Simulation summary

GeH3F [P2_1/c] / rVV10 (remark: doubtful) / reciprocal of the direction-averaged inverse hole effective mass: 6.511 m_0